Relaxed structures from a DFT study of interstitial Pd in Al7BN8 (Cm)

They can include metastable forms and reference structures, such as a clean host or a free molecule. Learned potentials proposed many of the starting structures, and made any amorphous part.

A periodic cell (Al42B6N48Pd, charge +2), relaxed in HSE06 with forces of up to 0.21 eV/Å left:
97
Lattice="9.7657 0 0.0055 4.8829 -9.1373 0.0027 -0.0177 0 -10.5579" pbc="T T T"
Al 9.905 -9.111 -10.541
Al 5.022 -6.118 -10.544
Al 4.913 -3.045 -10.549
Al 9.95 -3.046 -10.546
N 8.028 -3.046 -10.443
Al 7.38 -4.709 -9.793
Al 7.381 -1.383 -9.793
Al 2.558 -4.585 -9.71
N 10.475 -4.606 -9.723
Al 2.56 -1.508 -9.71
N 10.476 -1.486 -9.722
Al 7.398 -7.685 -9.636
N 5.513 -7.648 -9.619
N 10.395 -7.581 -9.616
Al 12.281 -7.544 -9.634
N 5.514 -4.554 -9.617
N 5.516 -1.536 -9.618
N 8.155 -5.042 -8.121
N 8.157 -1.051 -8.119
Al 10.001 -4.763 -7.97
Al 10.004 -1.329 -7.969
Al 4.963 -7.582 -7.85
Al 4.924 -4.63 -7.865
Pd 8.048 -3.046 -7.904
Al 4.924 -1.463 -7.866
N 7.945 -7.858 -7.772
Al 9.846 -7.646 -7.847
N 12.827 -7.372 -7.771
N 3.015 -4.65 -7.815
N 3.019 -1.449 -7.817
N 10.177 -3.047 -7.09
N 5.777 -9.079 -6.976
B 7.364 -9.109 -6.964
Al 12.276 -8.987 -6.975
Al 7.393 -6.242 -6.979
N 5.561 -6.074 -6.976
N 10.66 -6.149 -6.974
B 12.246 -6.116 -6.965
Al 2.432 -3.047 -7.027
N 5.561 -0.017 -6.977
N 5.71 -3.045 -6.883
B 6.957 -3.046 -6.238
N 12.758 -6.077 -5.395
N 2.992 -0.016 -5.401
Al 5 -9.128 -5.255
Al 9.761 -9.134 -5.262
Al 4.878 -6.095 -5.264
Al 9.884 -6.101 -5.253
N 3.012 -3.046 -5.276
Al 9.74 -3.047 -5.254
N 8.002 -6.088 -5.248
N 8.002 -0.004 -5.248
Al 4.835 -3.045 -5.086
N 7.785 -3.046 -5.123
N 5.502 -7.588 -4.365
Al 7.38 -7.608 -4.368
N 10.384 -7.641 -4.362
Al 12.262 -7.62 -4.366
Al 2.455 -4.558 -4.357
N 10.344 -4.542 -4.371
N 10.343 -1.55 -4.371
Al 2.454 -1.535 -4.357
N 5.462 -4.594 -4.321
N 5.462 -1.496 -4.321
Al 7.331 -4.712 -4.218
Al 7.331 -1.379 -4.218
Al 4.966 -7.624 -2.59
Al 9.849 -7.606 -2.587
N 7.933 -7.498 -2.551
Al 9.857 -4.585 -2.568
Al 9.857 -1.506 -2.568
N 12.816 -7.731 -2.548
N 7.941 -4.716 -2.455
Al 4.947 -4.567 -2.53
N 3.037 -4.427 -2.532
N 3.037 -1.664 -2.533
Al 4.946 -1.523 -2.53
N 7.941 -1.375 -2.455
N 10.607 -3.046 -1.753
N 5.572 -9.126 -1.741
Al 7.404 -9.136 -1.714
N 10.612 -9.124 -1.733
B 12.252 -9.071 -1.722
B 7.369 -6.158 -1.724
N 5.728 -6.104 -1.736
N 10.454 -6.103 -1.738
Al 12.286 -6.093 -1.712
B 2.479 -3.047 -1.744
N 5.578 -3.045 -1.703
Al 7.412 -3.046 -1.675
N 12.778 -9.041 -0.217
N 7.894 -6.189 -0.221
N 3.047 -3.046 -0.169
Al 4.919 -9.12 -0.031
Al 9.801 -6.11 -0.028
N 12.95 -6.089 0.003
N 3.185 -0.002 -0.001

A periodic cell (Al42B6N48Pd, charge +1, net moment 1 μB), relaxed in HSE06 with forces of up to 0.11 eV/Å left:
97
Lattice="9.7657 0 0.0055 4.8829 -9.1373 0.0027 -0.0177 0 -10.5579" pbc="T T T"
N 3.164 -0.001 -10.553
Al 9.904 -9.113 -10.533
Al 5.021 -6.116 -10.536
N 12.93 -6.091 -10.547
Al 4.916 -3.046 -10.545
N 8.039 -3.046 -10.5
Al 9.949 -3.046 -10.549
Al 7.383 -4.695 -9.796
Al 7.384 -1.397 -9.796
Al 2.56 -4.585 -9.69
N 10.477 -4.6 -9.713
Al 2.561 -1.507 -9.69
N 10.478 -1.491 -9.713
Al 7.399 -7.675 -9.632
N 5.512 -7.647 -9.616
N 10.395 -7.581 -9.614
Al 12.282 -7.554 -9.629
N 5.513 -4.554 -9.615
N 5.513 -1.537 -9.615
N 8.158 -5.077 -8.148
N 8.16 -1.017 -8.146
Al 9.986 -4.725 -7.95
Pd 8.008 -3.047 -7.955
Al 9.987 -1.367 -7.95
N 7.943 -7.871 -7.77
Al 4.961 -7.591 -7.845
Al 9.844 -7.638 -7.843
N 12.824 -7.359 -7.768
N 3.031 -4.651 -7.805
Al 4.938 -4.611 -7.845
Al 4.938 -1.481 -7.845
N 3.033 -1.444 -7.806
N 10.288 -3.047 -7.055
N 5.776 -9.092 -6.979
B 7.368 -9.129 -6.974
Al 12.281 -8.985 -6.99
Al 7.397 -6.245 -6.993
N 5.564 -6.081 -6.974
N 10.659 -6.136 -6.976
B 12.251 -6.098 -6.973
Al 2.447 -3.047 -6.999
N 5.564 -0.01 -6.974
N 5.62 -3.044 -6.828
B 6.972 -3.046 -6.338
N 12.758 -6.072 -5.388
N 2.992 -0.02 -5.394
Al 5.002 -9.131 -5.259
Al 9.762 -9.135 -5.26
Al 4.879 -6.094 -5.263
N 8.002 -6.091 -5.256
Al 9.884 -6.098 -5.257
Al 9.74 -3.046 -5.27
N 8.002 -0.001 -5.256
N 3.02 -3.046 -5.245
N 7.77 -3.046 -5.159
Al 4.845 -3.045 -5.084
N 5.502 -7.591 -4.362
Al 7.381 -7.608 -4.373
N 10.385 -7.637 -4.36
Al 12.263 -7.622 -4.371
N 10.34 -4.543 -4.365
N 10.339 -1.549 -4.365
Al 2.453 -4.554 -4.349
N 5.461 -4.602 -4.312
Al 2.453 -1.539 -4.349
N 5.462 -1.489 -4.311
Al 7.333 -4.693 -4.246
Al 7.333 -1.399 -4.246
Al 4.963 -7.625 -2.588
Al 9.847 -7.605 -2.585
N 7.93 -7.503 -2.553
Al 9.851 -4.586 -2.568
Al 9.851 -1.506 -2.568
N 12.812 -7.727 -2.55
N 7.936 -4.721 -2.476
Al 4.948 -4.57 -2.53
N 3.037 -4.431 -2.52
N 3.036 -1.661 -2.521
Al 4.947 -1.521 -2.53
N 7.936 -1.371 -2.476
N 10.61 -3.046 -1.754
N 5.567 -9.127 -1.733
Al 7.4 -9.136 -1.707
N 10.607 -9.121 -1.729
B 12.25 -9.074 -1.727
B 7.367 -6.154 -1.73
N 5.723 -6.107 -1.732
N 10.449 -6.101 -1.73
Al 12.283 -6.093 -1.704
B 2.479 -3.046 -1.735
N 5.575 -3.045 -1.704
Al 7.411 -3.046 -1.696
N 12.774 -9.047 -0.228
N 7.891 -6.183 -0.231
N 3.049 -3.046 -0.159
Al 4.915 -9.127 -0.016
Al 9.798 -6.102 -0.014

A periodic cell (Al42B6N48Pd), relaxed in HSE06:
97
Lattice="9.7657 0 0.0055 4.8829 -9.1373 0.0027 -0.0177 0 -10.5579" pbc="T T T"
Al 9.894 -9.11 -10.54
Al 5.011 -6.119 -10.543
Al 7.372 -4.679 -9.813
Al 7.372 -1.412 -9.815
Al 2.56 -4.587 -9.68
N 10.478 -4.593 -9.709
Al 2.562 -1.505 -9.68
N 10.48 -1.5 -9.71
Al 7.396 -7.664 -9.637
N 5.508 -7.648 -9.626
N 10.392 -7.581 -9.624
Al 12.28 -7.566 -9.634
N 5.498 -4.559 -9.636
N 5.497 -1.533 -9.637
N 8.151 -5.096 -8.179
N 8.156 -0.99 -8.183
Pd 7.924 -3.043 -8.07
Al 4.958 -7.608 -7.853
Al 9.842 -7.622 -7.851
Al 9.953 -4.66 -7.936
Al 9.956 -1.432 -7.937
N 7.939 -7.878 -7.779
N 12.82 -7.349 -7.775
N 3.055 -4.657 -7.805
Al 4.962 -4.597 -7.844
Al 4.961 -1.495 -7.844
N 3.055 -1.435 -7.804
N 5.773 -9.116 -6.999
Al 12.283 -8.984 -7.01
Al 7.4 -6.244 -7.013
N 5.565 -6.092 -6.984
N 10.654 -6.112 -6.996
B 12.253 -6.076 -6.998
Al 2.489 -3.047 -6.978
N 10.398 -3.046 -7.02
B 2.489 -0.015 -7.003
N 5.566 0 -6.985
N 5.577 -3.045 -6.806
B 7.001 -3.045 -6.431
N 12.759 -6.069 -5.389
N 2.994 -0.024 -5.395
N 12.889 -9.135 -5.27
Al 4.88 -6.093 -5.274
N 8.006 -6.095 -5.272
Al 9.891 -6.091 -5.274
Al 9.745 -3.046 -5.295
Al 0.125 -0.002 -5.279
Al 4.881 0.001 -5.274
N 3.044 -3.046 -5.218
N 7.77 -3.047 -5.192
Al 4.867 -3.046 -5.086
N 5.501 -7.597 -4.372
Al 7.381 -7.608 -4.389
N 10.384 -7.633 -4.37
Al 12.263 -7.622 -4.387
Al 2.455 -4.551 -4.35
N 10.341 -4.543 -4.365
Al 2.455 -1.542 -4.35
N 10.341 -1.548 -4.366
Al 7.34 -4.678 -4.281
N 5.467 -4.611 -4.314
N 5.468 -1.48 -4.313
Al 7.341 -1.415 -4.28
N 12.808 -7.725 -2.562
Al 4.96 -7.629 -2.597
Al 9.843 -7.601 -2.594
N 7.926 -7.505 -2.564
Al 9.846 -4.586 -2.576
Al 9.847 -1.506 -2.576
N 7.932 -4.726 -2.503
Al 4.949 -4.575 -2.539
N 3.038 -4.435 -2.519
N 3.038 -1.657 -2.519
Al 4.949 -1.517 -2.539
N 7.933 -1.367 -2.504
N 10.615 -3.046 -1.762
N 5.559 -9.129 -1.732
Al 7.394 -9.136 -1.71
N 10.6 -9.116 -1.738
B 12.248 -9.074 -1.742
B 7.365 -6.154 -1.745
N 5.717 -6.112 -1.741
N 10.442 -6.099 -1.73
Al 12.277 -6.093 -1.707
B 2.478 -3.047 -1.736
N 5.572 -3.046 -1.718
Al 7.412 -3.046 -1.728
N 12.767 -9.053 -0.248
N 7.884 -6.176 -0.249
N 3.046 -3.046 -0.161
N 8.054 -9.133 0.003
Al 9.791 -6.09 -0.005
N 12.937 -6.096 0.007
Al 4.928 -3.046 0.001
N 8.069 -3.046 -0.004
Al 9.966 -3.046 0.001
Al 0.025 -0.002 -0.011

A periodic cell (Al42B6N48Pd, charge -1, net moment 1 μB), relaxed in HSE06:
97
Lattice="9.7657 0 0.0055 4.8829 -9.1373 0.0027 -0.0177 0 -10.5579" pbc="T T T"
Al 9.898 -9.114 -10.542
Al 5.012 -6.123 -10.533
N 12.916 -6.112 -10.54
Al 9.756 -0.02 -10.548
Al 7.383 -4.653 -9.789
Al 7.375 -1.429 -9.835
Al 2.558 -4.599 -9.669
N 10.473 -4.597 -9.704
Al 2.575 -1.513 -9.683
N 10.503 -1.516 -9.724
N 5.498 -7.659 -9.623
Al 7.387 -7.665 -9.633
N 10.393 -7.585 -9.627
Al 12.285 -7.596 -9.615
N 5.503 -4.562 -9.633
N 5.496 -1.537 -9.641
N 8.226 -0.888 -8.282
N 8.132 -5.05 -8.148
Pd 7.931 -2.961 -8.039
Al 9.843 -7.615 -7.853
Al 9.932 -4.64 -7.928
Al 9.974 -1.438 -7.95
N 7.938 -7.87 -7.783
Al 4.927 -7.634 -7.848
N 12.795 -7.365 -7.751
N 3.056 -4.664 -7.806
Al 4.975 -4.596 -7.828
Al 4.965 -1.511 -7.832
N 3.05 -1.432 -7.809
N 5.782 -9.123 -6.995
N 10.429 -9.127 -6.991
Al 12.273 -9.072 -6.995
Al 7.392 -6.234 -7.015
N 5.555 -6.116 -6.987
N 10.643 -6.101 -6.997
B 12.245 -6.087 -6.999
Al 2.498 -3.051 -6.975
N 10.409 -3.045 -7.006
B 2.489 -0.015 -7.007
N 5.545 -3.055 -6.833
B 6.976 -2.707 -6.371
N 12.758 -6.066 -5.386
N 2.997 -0.028 -5.392
N 12.919 -9.11 -5.259
Al 4.879 -6.102 -5.277
N 8.01 -6.112 -5.275
Al 9.89 -6.094 -5.275
Al 9.732 -3.047 -5.282
Al 0.141 -0.003 -5.274
Al 4.882 -0.008 -5.28
N 3.047 -3.053 -5.212
Al 4.876 -3.06 -5.113
N 7.803 -3.078 -5.14
N 5.512 -7.597 -4.364
Al 7.388 -7.612 -4.386
N 10.386 -7.638 -4.371
Al 12.267 -7.619 -4.391
N 10.348 -4.552 -4.359
N 10.359 -1.548 -4.359
Al 7.343 -4.681 -4.305
Al 2.457 -4.555 -4.347
N 5.465 -4.621 -4.316
Al 2.465 -1.548 -4.349
N 5.457 -1.489 -4.315
Al 7.345 -1.427 -4.337
N 12.808 -7.717 -2.567
Al 4.959 -7.633 -2.592
Al 9.843 -7.607 -2.596
N 7.928 -7.515 -2.558
Al 9.84 -4.595 -2.577
Al 9.837 -1.508 -2.579
N 7.924 -4.75 -2.509
Al 4.951 -4.582 -2.544
N 3.038 -4.442 -2.513
N 3.037 -1.663 -2.511
Al 4.95 -1.524 -2.546
N 7.921 -1.359 -2.529
B 12.247 -9.087 -1.76
N 10.612 -3.053 -1.764
Al 7.41 -3.05 -1.762
N 5.554 -9.135 -1.724
N 10.594 -9.122 -1.746
N 5.715 -6.116 -1.734
B 7.365 -6.144 -1.74
N 10.44 -6.105 -1.726
Al 12.277 -6.101 -1.699
B 2.479 -3.054 -1.734
N 5.57 -3.052 -1.723
Al 2.507 -0.005 -1.707
N 12.756 -9.064 -0.277
N 7.881 -6.169 -0.234
N 3.051 -3.061 -0.161
N 8.056 -9.132 0.006
Al 9.788 -6.094 0
Al 4.934 -3.055 0.002
N 8.067 -3.051 -0.047
Al 9.958 -3.053 -0.001

A periodic cell (Al42B6N48Pd, charge -2), relaxed in HSE06:
97
Lattice="9.7657 0 0.0055 4.8829 -9.1373 0.0027 -0.0177 0 -10.5579" pbc="T T T"
Al 9.872 -9.092 -10.54
Al 4.99 -6.136 -10.541
N 12.898 -6.079 -10.537
N 3.132 -0.013 -10.542
Al 7.392 -4.681 -9.869
Al 7.39 -1.407 -9.877
Al 2.567 -4.57 -9.666
N 10.485 -4.586 -9.688
Al 2.569 -1.522 -9.666
N 10.488 -1.507 -9.691
N 5.492 -7.665 -9.619
Al 7.382 -7.68 -9.628
N 10.377 -7.565 -9.617
Al 12.266 -7.551 -9.626
N 5.517 -4.572 -9.647
N 5.516 -1.519 -9.649
N 8.146 -5.09 -8.197
N 8.157 -0.981 -8.211
Pd 7.921 -3.035 -8.136
Al 4.96 -4.602 -7.86
Al 9.944 -4.648 -7.921
Al 4.959 -1.491 -7.86
Al 9.95 -1.442 -7.924
N 7.936 -7.877 -7.768
Al 4.952 -7.618 -7.848
Al 9.838 -7.613 -7.846
N 12.815 -7.347 -7.764
N 3.055 -4.654 -7.791
N 3.055 -1.439 -7.791
N 5.771 -9.118 -6.99
Al 12.286 -8.996 -7.011
Al 7.402 -6.231 -7.012
N 5.563 -6.094 -6.989
N 10.65 -6.11 -6.988
B 12.256 -6.075 -6.979
Al 2.476 -3.047 -6.95
N 10.383 -3.046 -6.984
B 2.49 -0.015 -6.982
N 5.565 0 -6.99
N 5.544 -3.046 -6.84
B 6.969 -3.043 -6.511
N 12.768 -6.07 -5.39
N 3.003 -0.024 -5.395
Al 4.891 -6.091 -5.265
N 8.005 -6.09 -5.271
Al 9.89 -6.088 -5.259
N 7.744 -3.049 -5.309
Al 0.125 -0.005 -5.265
Al 4.893 -0.003 -5.266
N 8.006 -0.004 -5.273
N 3.054 -3.047 -5.202
Al 9.713 -3.047 -5.219
Al 4.881 -3.047 -5.084
N 5.495 -7.598 -4.367
Al 7.377 -7.606 -4.375
N 10.377 -7.633 -4.365
Al 12.259 -7.624 -4.375
N 10.367 -4.565 -4.365
N 10.367 -1.529 -4.366
Al 2.466 -4.552 -4.318
N 5.488 -4.61 -4.327
Al 2.465 -1.543 -4.318
N 5.489 -1.484 -4.327
Al 7.38 -4.636 -4.245
Al 7.382 -1.458 -4.244
Al 4.926 -7.683 -2.586
N 7.901 -7.599 -2.559
N 12.783 -7.63 -2.559
Al 9.809 -7.549 -2.584
Al 9.709 -4.428 -2.594
Al 9.709 -1.667 -2.595
N 7.822 -4.971 -2.455
Al 5.022 -4.592 -2.531
N 3.109 -4.422 -2.509
N 3.108 -1.671 -2.509
Al 5.022 -1.501 -2.532
N 7.823 -1.121 -2.455
Al 7.556 -3.046 -1.912
N 10.406 -6.018 -1.75
N 0.64 -0.075 -1.756
N 10.553 -9.046 -1.719
B 12.214 -8.987 -1.745
N 5.672 -6.185 -1.72
B 7.328 -6.24 -1.748
Al 12.248 -6.024 -1.708
B 2.548 -3.046 -1.725
N 5.654 -3.046 -1.736
N 10.767 -3.049 -1.717
Al 2.482 -0.068 -1.712
N 12.756 -8.995 -0.231
N 7.874 -6.232 -0.227
N 3.118 -3.046 -0.119
N 8.104 -3.045 -0.075
Al 9.783 -6.074 -0.022
Al 4.991 -3.047 -0.022
Al 10 -3.047 -0.022
Al 0.017 -0.02 -0.027

A periodic cell (Al42B6N48Pd, charge -3, net moment 1 μB), relaxed in HSE06:
97
Lattice="9.7657 0 0.0055 4.8829 -9.1373 0.0027 -0.0177 0 -10.5579" pbc="T T T"
Al 9.878 -9.096 -10.542
Al 4.993 -6.14 -10.532
N 12.897 -6.093 -10.53
N 3.137 -0.012 -10.543
Al 7.397 -1.422 -9.889
Al 7.405 -4.658 -9.837
Al 2.571 -4.581 -9.656
N 10.484 -4.591 -9.681
Al 2.59 -1.53 -9.667
N 10.518 -1.523 -9.702
N 5.485 -7.676 -9.619
Al 7.375 -7.68 -9.632
N 10.379 -7.567 -9.625
Al 12.272 -7.58 -9.617
N 5.525 -4.579 -9.639
N 5.521 -1.519 -9.647
N 8.232 -0.883 -8.306
N 8.129 -5.051 -8.165
Pd 7.922 -2.96 -8.086
Al 9.836 -7.602 -7.853
Al 9.924 -4.627 -7.914
Al 9.97 -1.449 -7.938
N 7.931 -7.873 -7.78
Al 4.918 -7.648 -7.848
N 3.057 -4.66 -7.791
Al 4.975 -4.6 -7.838
Al 4.969 -1.508 -7.841
N 3.052 -1.436 -7.792
N 12.788 -7.363 -7.75
N 5.778 -9.127 -6.988
N 10.423 -9.119 -6.997
Al 12.27 -9.086 -7.006
Al 7.39 -6.231 -7.021
N 5.55 -6.123 -6.993
N 10.638 -6.098 -6.991
B 12.245 -6.085 -6.984
N 10.393 -3.043 -6.969
B 2.488 -0.018 -6.991
Al 2.486 -3.051 -6.945
N 5.52 -3.056 -6.849
B 6.954 -2.705 -6.421
N 12.759 -6.066 -5.388
N 2.998 -0.028 -5.393
N 12.913 -9.107 -5.272
Al 4.879 -6.104 -5.273
N 8.005 -6.12 -5.284
Al 9.888 -6.087 -5.261
Al 0.138 -0.011 -5.26
Al 4.881 -0.004 -5.276
N 3.051 -3.053 -5.194
N 7.764 -3.07 -5.209
Al 9.704 -3.047 -5.203
Al 4.881 -3.062 -5.107
N 5.498 -7.6 -4.36
Al 7.375 -7.618 -4.374
N 10.373 -7.636 -4.368
Al 12.256 -7.614 -4.384
N 10.369 -4.569 -4.358
N 10.379 -1.532 -4.355
Al 7.359 -4.676 -4.285
Al 2.465 -4.554 -4.309
N 5.474 -4.627 -4.335
Al 2.473 -1.55 -4.31
N 5.465 -1.485 -4.336
Al 7.359 -1.426 -4.308
Al 4.919 -7.696 -2.582
N 7.896 -7.605 -2.555
N 12.777 -7.628 -2.569
Al 9.803 -7.545 -2.586
Al 9.701 -4.398 -2.589
Al 9.7 -1.704 -2.59
N 7.803 -4.975 -2.492
Al 5.034 -4.601 -2.534
N 3.125 -4.434 -2.503
N 3.124 -1.674 -2.501
Al 5.033 -1.507 -2.538
N 7.799 -1.131 -2.509
Al 7.581 -3.05 -1.922
B 12.202 -9.002 -1.775
B 7.317 -6.232 -1.755
N 10.4 -6.013 -1.751
N 0.631 -0.091 -1.75
N 10.546 -9.046 -1.729
N 5.668 -6.195 -1.715
Al 12.246 -6.028 -1.703
B 2.573 -3.054 -1.709
N 5.668 -3.052 -1.74
N 10.815 -3.058 -1.702
Al 2.476 -0.079 -1.709
N 12.744 -9.011 -0.269
N 7.87 -6.216 -0.223
N 3.145 -3.059 -0.108
N 8.108 -3.051 -0.088
Al 9.783 -6.073 -0.022
Al 5.012 -3.055 -0.019
Al 10.006 -3.054 -0.025
Al 9.769 -0.04 -0.009

A periodic cell (Al42B6N48Pd, charge -4), relaxed in HSE06 with forces of up to 0.10 eV/Å left:
97
Lattice="9.7657 0 0.0055 4.8829 -9.1373 0.0027 -0.0177 0 -10.5579" pbc="T T T"
Al 4.965 -6.092 -10.537
Al 9.733 -6.122 -10.49
N 12.851 -6.136 -10.483
Al 4.826 -3.063 -10.54
Al 9.848 -3.084 -10.462
N 7.968 -3.049 -10.5
Al 12.216 -7.758 -9.804
Al 7.349 -7.69 -9.784
N 5.513 -7.643 -9.76
N 10.315 -7.695 -9.708
Al 2.428 -1.506 -9.689
N 5.457 -4.556 -9.623
N 10.362 -4.623 -9.553
Al 7.342 -4.539 -9.595
N 5.467 -1.57 -9.635
Al 7.356 -1.533 -9.614
N 10.302 -1.497 -9.634
Al 2.476 -4.657 -9.495
N 13.098 -8.427 -8.32
Al 5.039 -7.754 -7.958
N 7.703 -7.93 -7.95
Al 9.578 -7.638 -7.919
Al 4.882 -1.547 -7.861
Al 9.709 -1.525 -7.858
N 2.982 -1.415 -7.875
Al 9.727 -4.693 -7.768
Al 5.048 -4.594 -7.807
N 7.819 -1.844 -7.755
N 3.185 -4.447 -7.659
N 7.79 -4.433 -7.743
Pd 11.925 -6.964 -7.488
B 2.388 -0.06 -7.107
N 5.54 -6.192 -7.019
Al 7.508 -6.223 -7.024
N 5.675 -3.052 -6.968
B 7.289 -3.101 -6.999
N 10.334 -3.001 -7.003
Al 7.316 -0.215 -7
N 0.791 -0.088 -7.015
N 5.454 -0.037 -7.008
Al 2.407 -2.898 -6.915
N 10.922 -5.448 -6.562
B 12.342 -5.321 -6.489
N 7.809 -9.131 -5.625
N 7.857 -3.059 -5.358
Al 9.677 -9.115 -5.262
N 12.882 -9.13 -5.275
Al 9.755 -3.03 -5.255
Al 0.135 -0.008 -5.269
Al 5.013 -6.082 -5.243
N 7.949 -6.134 -5.187
Al 9.83 -6.041 -5.208
Al 4.96 -3.032 -5.236
N 3.076 -2.944 -5.174
N 3.155 -5.876 -5.149
N 10.393 -7.594 -4.377
Al 12.275 -7.581 -4.404
N 5.488 -1.494 -4.371
Al 7.361 -1.497 -4.369
Al 7.425 -7.742 -4.27
N 5.508 -7.614 -4.342
Al 7.389 -4.599 -4.323
N 5.525 -4.546 -4.321
N 10.375 -1.534 -4.332
Al 2.532 -1.356 -4.252
N 10.311 -4.489 -4.212
Al 2.436 -4.396 -4.199
Al 4.966 -7.627 -2.577
Al 9.747 -7.643 -2.598
Al 4.931 -4.535 -2.558
Al 4.831 -1.502 -2.615
Al 9.86 -1.543 -2.561
N 7.921 -1.421 -2.558
N 12.8 -7.745 -2.547
N 7.879 -4.638 -2.458
Al 9.78 -4.595 -2.471
N 7.859 -7.271 -2.396
N 3.018 -4.478 -2.408
N 2.956 -1.888 -2.375
Al 2.546 -0.016 -1.922
B 7.333 -0.061 -1.786
N 5.706 -0.028 -1.782
N 5.658 -6.051 -1.722
N 10.398 -6.133 -1.674
Al 12.236 -6.134 -1.673
B 7.329 -6.017 -1.682
N 5.505 -3.009 -1.701
Al 7.345 -3.005 -1.676
N 0.666 -0.013 -1.742
B 2.44 -3.128 -1.619
N 10.542 -3.088 -1.639
N 7.84 -0.09 -0.311
N 7.857 -6.044 -0.079
N 3.106 -0.063 -0.102
N 2.949 -3.125 -0.019
Al 4.966 -0.071 -0.048
Al 9.73 -0.01 -0.033

A periodic cell (Al42B6N48Pd, charge +4), relaxed in DD-RSH-CAM with forces of up to 0.34 eV/Å left:
97
Lattice="9.7657 0 0.0055 4.8829 -9.1373 0.0027 -0.0177 0 -10.5579" pbc="T T T"
Al 9.846 -9.1 -10.551
Al 4.964 -6.147 -10.553
N 7.974 -9.103 -10.546
Al 9.694 -6.086 -10.531
N 12.857 -6.143 -10.544
Al 9.695 -0.022 -10.531
N 8.058 -3.054 -10.425
Al 2.616 -4.555 -9.833
Al 2.616 -1.555 -9.834
N 5.371 -4.554 -9.683
Al 7.21 -4.591 -9.702
N 5.37 -1.554 -9.684
Al 7.208 -1.519 -9.702
N 5.441 -7.676 -9.596
Al 7.322 -7.652 -9.616
N 10.324 -7.569 -9.595
Al 12.204 -7.594 -9.614
N 10.387 -4.542 -9.593
N 10.386 -1.565 -9.591
Pd 9.106 -3.055 -8.547
N 2.967 -4.535 -8
N 2.968 -1.578 -8.002
Al 4.867 -4.577 -7.898
Al 4.868 -1.531 -7.898
Al 9.805 -7.693 -7.831
Al 4.922 -7.551 -7.833
Al 10.881 -4.776 -7.797
N 7.686 -4.307 -7.834
N 7.685 -1.801 -7.835
Al 1.118 -1.333 -7.801
N 7.904 -7.652 -7.705
N 12.786 -7.595 -7.703
N 5.514 -6.031 -7.004
Al 2.728 -3.055 -6.98
N 5.523 -3.053 -6.991
B 7.101 -3.054 -6.966
N 10.465 -3.055 -7.013
N 5.515 -0.076 -7.004
N 5.798 -8.931 -6.887
N 10.681 -6.313 -6.885
Al 7.369 -5.974 -6.945
Al 7.368 -0.134 -6.945
B 7.275 -8.618 -6.696
B 12.158 -6.626 -6.696
N 7.866 -9.035 -5.376
N 12.75 -6.211 -5.374
N 7.769 -3.054 -5.419
Al 4.889 -6.108 -5.257
Al 9.68 -3.054 -5.299
Al 4.888 0 -5.257
Al 4.954 -9.121 -5.197
N 7.98 -6.064 -5.233
Al 9.837 -6.125 -5.195
N 3.098 -3.054 -5.241
Al 4.976 -3.054 -5.2
N 7.979 -0.043 -5.233
Al 2.46 -4.571 -4.381
N 10.351 -4.553 -4.406
N 10.35 -1.554 -4.405
Al 2.459 -1.537 -4.381
N 10.36 -7.651 -4.311
Al 12.231 -7.726 -4.275
N 5.478 -7.594 -4.314
Al 7.349 -7.518 -4.277
N 5.461 -4.608 -4.347
Al 7.331 -4.587 -4.338
N 5.461 -1.498 -4.347
Al 7.332 -1.52 -4.338
Al 4.951 -4.581 -2.577
Al 9.817 -4.609 -2.624
N 3.029 -4.47 -2.564
N 3.027 -1.64 -2.565
Al 4.949 -1.526 -2.576
Al 9.817 -1.497 -2.624
N 12.784 -7.784 -2.472
Al 4.935 -7.646 -2.543
Al 9.819 -7.599 -2.541
N 7.902 -7.463 -2.473
N 7.909 -4.697 -2.492
N 7.909 -1.41 -2.49
B 2.482 -3.056 -1.86
N 10.607 -3.053 -1.877
Al 7.353 -9.13 -1.715
N 10.578 -9.133 -1.718
B 12.194 -9.135 -1.706
N 5.695 -6.111 -1.721
B 7.309 -6.116 -1.707
N 10.399 -6.072 -1.678
Al 12.236 -6.117 -1.713
N 5.568 -3.053 -1.736
Al 7.396 -3.054 -1.714
N 0.634 -0.034 -1.684
N 2.966 -3.056 -0.309
Al 10.071 -3.054 -0.174
N 7.824 -6.098 -0.081
Al 4.863 -3.054 -0.077
N 7.824 -0.012 -0.08
